Calculated properties

rhombohedral Ti<sub>2</sub>BiAlO<sub>6</sub> (space group R3) by DFT (PBEsol) → N(E) within ~0.4 eV of E<sub>F</sub> 0.454 states/eV per atom, degree of spin polarisation around E<sub>F</sub> 41.44 %, largest local magnetic moment (spin contribution) 0.472 Bohr magnetons
tetragonal W<sub>3</sub>MoGeSi<sub>7</sub> (space group I4mm), neutral antisite Ge on the W sublattice (next to 2 Ge and 8 Si), supercell size: 24 atoms by DFT (PBEsol) → N(E) within ~0.4 eV of E<sub>F</sub> 0.298 states/eV per atom
ScNbPS2 (space group R3m), sheet, 3 layers by PBE+D3(BJ) → N(E) within ~0.2 eV of E<sub>F</sub> 0.439 states/eV per atom
monoclinic Ta<sub>2</sub>NbC<sub>3</sub> (space group C2/m) by PW91 → N(E) within ~0.4 eV of E<sub>F</sub> 0.337 states/eV per atom